Calculated properties

Q: What does r2SCAN with HSE06 band edges give for As incorporated on the Nb sublattice (AsNb) in ζ-niobium pentoxide (at the chemical-potential limit giving the lowest formation energy, Δμ(As) = -2.35 eV, Δμ(Nb) = -7.36 eV (elemental references)) (remark: not checked against measurements)?
A: The ΔEf(q = +4) with the Fermi energy at the VBM is -2.42 eV, the ΔEf(q = +3) with the Fermi energy at the VBM is -1.26 eV, the ΔEf(q = +2) with the Fermi energy at the VBM is 0.03 eV, the ΔEf(q = +1) with the Fermi energy at the VBM is 0.60 eV, the ΔEf(q = 0) with the Fermi energy at the VBM is 1.60 eV and the ΔEf(q = -1) with the Fermi energy at the VBM is 5.27 eV.

Q: What does HSE give for interstitial Ta in HfZrO4 (Cmmm) (with the pure elements as reservoirs) (remark: a lower state may be missing; a hybrid suits this metal reservoir poorly; not checked against measurements)?
A: The ΔEf(q = +4) with the Fermi energy at the VBM is -10.82 eV, the ΔEf(q = +3) with the Fermi energy at the VBM is -7.50 eV, the ΔEf(q = +1) with the Fermi energy at the VBM is 0.71 eV, the ΔEf(q = 0) with the Fermi energy at the VBM is 5.08 eV, the ΔEf(q = -1) with the Fermi energy at the VBM is 9.76 eV and the ΔEf(q = -2) with the Fermi energy at the VBM is 14.75 eV.

Q: What does r2SCAN with HSE06 band edges + a polaron self-interaction correction give for Zn incorporated on the Ge sublattice (ZnGe) in quartz-type germanium dioxide (at the chemical-potential limit giving the lowest formation energy, Δμ(Zn) = -2.55 eV, Δμ(Ge) = -3.08 eV (elemental references)) (remark: not checked against measurements)?
A: The ΔEf(q = -1) with the Fermi energy at the VBM is 6.91 eV.

Task: estimate the r2SCAN with HSE06 band edges result for a W interstitial defect (W_i) in m-zirconia (at the chemical-potential limit giving the lowest formation energy, Δμ(W) = 0 eV (elemental reference)) (remark: a lower state may be missing; an unsure finite-size correction; not checked against measurements).
Answer: ΔEf(q = +6) with the Fermi energy at the VBM -9.79 eV, ΔEf(q = +5) with the Fermi energy at the VBM -8.62 eV and ΔEf(q = +4) with the Fermi energy at the VBM -6.68 eV

Task: estimate the r2SCAN with HSE06 band edges result for a Ti interstitial defect (Ti_i) in hexagonal lanthanum oxide (P-3m1, No. 164) (at the chemical-potential limit giving the lowest formation energy, Δμ(Ti) = -0.03 eV (elemental reference)) (remark: a lower state may be missing; an unsure finite-size correction; not checked against measurements).
Answer: ΔEf(q = +4) with the Fermi energy at the VBM -10.95 eV and E_form (EF at midgap) -0.38 eV

Task: estimate the r2SCAN+rVV10 with HSE06 band edges result for Te incorporated on the S sublattice (TeS) in 2H-tungsten disulfide (P63/mmc, No. 194) (at the chemical-potential limit giving the lowest formation energy, Δμ(Te) = -0.17 eV, Δμ(S) = -1.37 eV (elemental references)) (remark: not converged with the cell's size; not checked against measurements).
Answer: ΔEf(q = 0) with the Fermi energy at the VBM 0.30 eV and E_form (EF at midgap) 0.30 eV

Task: estimate the r2SCAN with HSE06 band edges result for C incorporated on the Y sublattice (CY) in rhombohedral yttrium oxyfluoride (R-3m, No. 166) (at the chemical-potential limit giving the lowest formation energy, Δμ(C) = 0 eV, Δμ(Y) = -6.25 eV (elemental references)) (remark: an unsure finite-size correction; not checked against measurements).
Answer: ΔEf(q = -3) with the Fermi energy at the VBM 18.71 eV

Q: What does r2SCAN with HSE06 band edges give for As incorporated on the Se sublattice (AsSe) in ordered ZnSe0.25S0.75 (P-43m, No. 215) (atomically ordered alloy, growth limit most favourable to defect formation, arsenic and selenium chemical potentials of -0.22 and -1.48 eV, respectively, measured from the elements) (remark: not checked against measurements)?
A: The ΔEf(q = +3) with the Fermi energy at the VBM is 1.36 eV, the ΔEf(q = +2) with the Fermi energy at the VBM is 0.99 eV, the ΔEf(q = +1) with the Fermi energy at the VBM is 0.82 eV, the ΔEf(q = -1) with the Fermi energy at the VBM is 2.19 eV and the E_form (EF at midgap) is 0.67 eV.

Task: estimate the r2SCAN with HSE06 band edges result for a F interstitial defect (F_i) in monoclinic hafnium oxide (P21/c, No. 14) (at the chemical-potential limit giving the lowest formation energy, Δμ(F) = -2.79 eV (elemental reference)) (remark: a lower state may be missing; not checked against measurements).
Answer: ΔEf(q = 0) with the Fermi energy at the VBM 3.08 eV, ΔEf(q = -1) with the Fermi energy at the VBM 4.09 eV and E_form (EF at midgap) 1.25 eV

Task: estimate the r2SCAN with HSE06 band edges result for Ca incorporated on the Sn sublattice (CaSn) in zinc orthostannate (Zn2SnO4) (P4122, No. 91) (at the chemical-potential limit giving the lowest formation energy, Δμ(Ca) = -5.77 eV, Δμ(Sn) = -3.41 eV (elemental references)) (remark: not checked against measurements).
Answer: ΔEf(q = -1) with the Fermi energy at the VBM 5.19 eV, ΔEf(q = -2) with the Fermi energy at the VBM 6.86 eV and E_form (EF at midgap) 3.55 eV

Q: What does r2SCAN with HSE06 band edges give for Fe on C's site in 4H-SiC (P63mc) (on the 2a site with 4 Si neighbours at a mean 1.89 Å, in the growth that favours it most, with chemical potentials relative to the elements of -0.17 eV for Fe and -0.22 eV for C) (remark: not checked against measurements)?
A: The ΔEf(q = +2) with the Fermi energy at the VBM is 2.82 eV, the ΔEf(q = +1) with the Fermi energy at the VBM is 3.88 eV, the ΔEf(q = 0) with the Fermi energy at the VBM is 5.62 eV, the ΔEf(q = -1) with the Fermi energy at the VBM is 8.89 eV, the ΔEf(q = -2) with the Fermi energy at the VBM is 11.73 eV and the E_form (EF at midgap) is 5.45 eV.

Q: What does r2SCAN with HSE06 band edges + a polaron self-interaction correction give for Nb incorporated on the Zn sublattice (NbZn) in indium gallium zinc oxide (ZnInGaO4) (R3m, No. 160) (at the chemical-potential limit giving the lowest formation energy, Δμ(Nb) = -2.75 eV, Δμ(Zn) = -0.21 eV (elemental references)) (remark: not checked against measurements)?
A: The ΔEf(q = +2) with the Fermi energy at the VBM is -4.67 eV.